We ran DFT (r2SCAN) on Ti3Ir2Pd in P4/mmm and found that its wavelength at the reflectance minimum is 620 nm and its reflectivity at the dip wavelength is 50 %.